## ScZn2SbO6 (space group R3), +1.2% uniaxial strain along [0001]
PBEsol results
remark: without LO-TO splitting
top zone-centre optical mode: 691 cm^-1

## Cu3PS4 (space group P-43m)
HSE06 results
remark: without LO-TO splitting
top zone-centre optical mode: 486 cm^-1
expt.: Cu3PS4 (Pmn21): highest zone-centre phonon = 539 cm⁻¹ (298 K, A' mode, IR and Raman)